Computed values

## LuRhSn (P-62m)
r²SCAN+rVV10 results
crystal density: 11.10 g cm⁻³
energy relative to competing phases: -55 meV atom⁻¹
E_coh: 5.58 eV/atom
DOS(EF): 0.54 per eV per atom

## YbCuAl (P-62m, no. 189)
DFT-r2SCAN results
crystal density: 7.81 g cm⁻³
energy relative to competing phases: 0 meV atom⁻¹
E_coh: 3.56 eV/atom
DOS(EF): 0.98 per eV per atom

## CsY3Zn4Se2 (R-3m, no. 166)
DFT-r2SCAN results
crystal density: 5.36 g cm⁻³
energy relative to competing phases: 41 meV atom⁻¹
E_coh: 3.44 eV/atom
DOS(EF): 0.41 per eV per atom

## CaGa4 (I4/mmm, no. 139)
DFT-r2SCAN results
crystal density: 5.34 g cm⁻³
energy relative to competing phases: -26 meV atom⁻¹
E_coh: 3.11 eV/atom
DOS(EF): 0.15 per eV per atom

## ScSiH (Cmcm, no. 63)
DFT-r2SCAN results
crystal density: 3.29 g cm⁻³
energy relative to competing phases: 22 meV atom⁻¹
DOS(EF): 0.17 per eV per atom

## CaMg2As2 (P-3m1, no. 164)
r²SCAN+rVV10 results
crystal density: 3.43 g cm⁻³
energy relative to competing phases: -112 meV atom⁻¹
E_coh: 3.53 eV/atom
expt.: density = 3.4 g/cm³ (Al2CaSi2 type, X-ray density)

## Na3Ba5Ir (I4mm, no. 107)
DFT-PBEsol results
crystal density: 3.78 g cm⁻³
DOS(EF): 0.80 per eV per atom

## RbPt2B2 (I4/mmm, no. 139)
DFT-r2SCAN results
crystal density: 8.33 g cm⁻³
energy relative to competing phases: 334 meV atom⁻¹
E_coh: 4.99 eV/atom
DOS(EF): 0.54 per eV per atom

## TiNF (Pmmn)
r²SCAN+rVV10 results
crystal density: 3.94 g cm⁻³
energy relative to competing phases: 58 meV atom⁻¹
E_coh: 6.05 eV/atom

## MoBeZn (Imma)
DFT-PBE results
crystal density: 7.72 g cm⁻³
energy relative to competing phases: 79 meV atom⁻¹
E_coh: 3.81 eV/atom
DOS(EF): 0.27 per eV per atom

## Zn5Al (P63/mmc, no. 194)
DFT-r2SCAN results
crystal density: 6.71 g cm⁻³
energy relative to competing phases: 28 meV atom⁻¹
E_coh: 1.80 eV/atom
DOS(EF): 0.28 per eV per atom

## Ag2HgI2Br2 (C2, no. 5)
DFT-r2SCAN results
crystal density: 5.61 g cm⁻³
energy relative to competing phases: 17 meV atom⁻¹
E_coh: 2.03 eV/atom

## perovskite SrOsO3 (Pnma, no. 62)
DFT-r2SCAN results
crystal density: 8.78 g cm⁻³
energy relative to competing phases: 68 meV atom⁻¹
E_coh: 5.62 eV/atom
DOS(EF): 0.22 per eV per atom

## SBr3Cl (Pc)
r²SCAN+rVV10 results
crystal density: 3.38 g cm⁻³
E_coh: 1.84 eV/atom

## RbNb3O8 (Cmcm)
r²SCAN+rVV10 results
crystal density: 4.41 g cm⁻³
energy relative to competing phases: 3 meV atom⁻¹
E_coh: 6.54 eV/atom

## Heusler ScPd2In (Fm-3m)
DFT-r2SCAN results
crystal density: 8.88 g cm⁻³
energy relative to competing phases: -49 meV atom⁻¹
E_coh: 4.54 eV/atom
DOS(EF): 0.48 per eV per atom

## Ca4Ga2As2S3 (R-3m, no. 166)
DFT-PBEsol results
crystal density: 3.67 g cm⁻³

## RbCu3Br2Cl2 (C2)
DFT-r2SCAN results
crystal density: 3.97 g cm⁻³
energy relative to competing phases: 29 meV atom⁻¹
E_coh: 3.09 eV/atom

## Pd2AgCd (I4/mmm)
DFT-r2SCAN results
crystal density: 10.93 g cm⁻³
energy relative to competing phases: -10 meV atom⁻¹
E_coh: 3.34 eV/atom
DOS(EF): 0.26 per eV per atom

## IrBe2 (I4/mmm, no. 139)
DFT-PBEsol results
crystal density: 11.70 g cm⁻³
DOS(EF): 0.20 per eV per atom

## ZnTiN2 (I-42d)
DFT-r2SCAN results
crystal density: 4.91 g cm⁻³
energy relative to competing phases: 11 meV atom⁻¹
E_coh: 4.99 eV/atom

## Rb2SrHfO4 (I-4, no. 82)
DFT-r2SCAN results
crystal density: 4.72 g cm⁻³
energy relative to competing phases: 80 meV atom⁻¹
E_coh: 5.31 eV/atom

## Li6MgBr6Cl2 (Fm-3m, no. 225)
DFT-r2SCAN results
crystal density: 3.25 g cm⁻³
energy relative to competing phases: 16 meV atom⁻¹
E_coh: 3.26 eV/atom

## ThMoB2 (Pnma, no. 62)
DFT-PBE results
crystal density: 10.18 g cm⁻³
energy relative to competing phases: 98 meV atom⁻¹
E_coh: 6.64 eV/atom
DOS(EF): 0.45 per eV per atom